Computed values

crystal & space group & case & functional & remark & result \\
\hline
Ge$_2$Nb$_5$Sn & Fmmm & tantalum incorporated on the niobium sublattice (Ta$_{\mathrm{Nb}}$) (site 2 of 3), site fraction 1/20 & r2SCAN & - & electronic DOS in a window of about ±0.4 eV centered on the Fermi energy 0.418 states/eV per atom \\
Mg$_3$Pd$_4$Y & P4/mmm & neutral vacancy on the palladium sublattice (V$_{\mathrm{Pd}}$), 32 atoms/cell & PBEsol & - & electronic DOS in a window of about ±0.4 eV centered on the Fermi energy 0.403 states/eV per atom \\
BaPtAl2 & Cmcm & neutral Al-on-Pt antisite, 32-atom cell & r2SCAN+SOC & - & electronic DOS in a window of about ±0.4 eV centered on the Fermi energy 0.486 states/eV per atom \\
B$_4$Mo$_3$V$_3$ & C2 & titanium incorporated on the vanadium sublattice (Ti$_{\mathrm{V}}$) (6-fold site), site fraction 1/9 & HSE03 & - & electronic DOS in a window of about ±0.4 eV centered on the Fermi energy 0.336 states/eV per atom \\
AuCu$_4$Sn & F$\bar{4}$3m & indium incorporated on the tin sublattice (In$_{\mathrm{Sn}}$), site fraction 1/4 & r2SCAN-L & - & electronic DOS in a window of about ±0.4 eV centered on the Fermi energy 0.368 states/eV per atom \\
LaPd$_6$Sc & P4/mmm & neutral antisite scandium on the lanthanum sublattice (Sc$_{\mathrm{La}}$), 32 atoms/cell & PBEsol & - & electronic DOS in a window of about ±0.4 eV centered on the Fermi energy 0.580 states/eV per atom \\
Ca3Mg7In4 & P-1 & Ba substituting for Ca (18-fold site), 1 in 6 & PBEsol & - & electronic DOS in a window of about ±0.4 eV centered on the Fermi energy 0.502 states/eV per atom \\
Ca$_3$Pd$_2$ & P4/mbm & neutral nitrogen at an interstitial site (N$_{\mathrm{i}}$), 30 atoms/cell & MS0 & - & electronic DOS in a window of about ±0.4 eV centered on the Fermi energy 0.381 states/eV per atom \\
ordered Ba$_{2.5}$Sr$_{2.5}$Mg & C2/m & sodium incorporated on the strontium sublattice (Na$_{\mathrm{Sr}}$) (13-fold site), site fraction 1/15 & r2SCAN+rVV10+SOC & - & electronic DOS in a window of about ±0.4 eV centered on the Fermi energy 1.307 states/eV per atom \\
La2GaAl5 & Amm2 & Si substituting for Ga, 1 in 4 & r2SCAN & - & electronic DOS in a window of about ±0.4 eV centered on the Fermi energy 0.294 states/eV per atom \\
N$_7$Ti$_6$Zr & I4/mmm & - & HSE06 & - & electronic DOS in a window of about ±0.4 eV centered on the Fermi energy 0.327 states/eV per atom \\
Cu4In3Sn & Pmm2 & Hg substituting for In (site 2 of 3), 1 in 12 & AM05 & - & electronic DOS in a window of about ±0.4 eV centered on the Fermi energy 0.311 states/eV per atom \\
CdF$_6$K$_2$Na & I4/m & neutral vacancy on the fluorine sublattice (V$_{\mathrm{F}}$) (2-fold site), 30 atoms/cell & r2SCAN+SOC & doubtful: the average over energy may be far from the value at the Fermi level itself, and can even change the other way & electronic DOS in a window of about ±0.4 eV centered on the Fermi energy 0.476 states/eV per atom \\
Ga$_2$ScZn$_2$ & I4/mmm & thallium incorporated on the gallium sublattice (Tl$_{\mathrm{Ga}}$), site fraction 1/10 & r2SCAN+SOC & - & electronic DOS in a window of about ±0.4 eV centered on the Fermi energy 0.249 states/eV per atom \\
Hf$_2$Se$_8$VZr & P2/m & - & r2SCAN+D3(BJ) & - & electronic DOS in a window of about ±0.4 eV centered on the Fermi energy 0.275 states/eV per atom; spin polarization near the Fermi level 59.72 %; largest atomic spin magnetic moment 1.556 μB \\
SrScSb & I4/mmm & - & HSE06 & - & electronic DOS in a window of about ±0.4 eV centered on the Fermi energy 0.793 states/eV per atom \\
CaPdPt$_8$Sr$_2$ & C2/m & neutral vacancy on the platinum sublattice (V$_{\mathrm{Pt}}$) (7-fold site), 36 atoms/cell & PBEsol & - & electronic DOS in a window of about ±0.4 eV centered on the Fermi energy 0.606 states/eV per atom \\
AuAl & Cmcm & In substituting for Al, 1 in 12 & r2SCAN+SOC & doubtful & electronic DOS in a window of about ±0.4 eV centered on the Fermi energy 0.249 states/eV per atom \\
Ba3ScNb2O9 & P-3m1 & - & optB86b-vdW & - & electronic DOS in a window of about ±0.4 eV centered on the Fermi energy 0.207 states/eV per atom \\
C$_8$CrMo$_3$W$_4$ & Amm2 & neutral vacancy on the molybdenum sublattice (V$_{\mathrm{Mo}}$) (site 2 of 3), 32 atoms/cell & PBEsol & - & electronic DOS in a window of about ±0.4 eV centered on the Fermi energy 0.292 states/eV per atom \\
AlIn$_2$La$_6$ & P31m & neutral vacancy on the indium sublattice (V$_{\mathrm{In}}$), 27 atoms/cell & r2SCAN & - & electronic DOS in a window of about ±0.4 eV centered on the Fermi energy 1.181 states/eV per atom \\
CuScY & I4mm & neutral antisite yttrium on the scandium sublattice (Y$_{\mathrm{Sc}}$), 27 atoms/cell & HSE06 & - & electronic DOS in a window of about ±0.4 eV centered on the Fermi energy 0.708 states/eV per atom \\
S$_2$SeSiY$_4$ & P2/m & neutral vacancy on the selenium sublattice (V$_{\mathrm{Se}}$), 32 atoms/cell & r2SCAN+SOC & - & electronic DOS in a window of about ±0.4 eV centered on the Fermi energy 0.336 states/eV per atom \\
La$_3$Ru$_2$ & R$\bar{3}$c & zirconium incorporated on the lanthanum sublattice (Zr$_{\mathrm{La}}$), site fraction 1/18 & PBEsol & - & electronic DOS in a window of about ±0.4 eV centered on the Fermi energy 0.638 states/eV per atom \\